Calculated properties

We ran SevenNet-0 (machine-learned potential) on hexagonal BiFe3GaY in P-6m2 (uniaxial [1-100] strain of +1.5%) and found that its volume per atom is 18 Å³ per atom.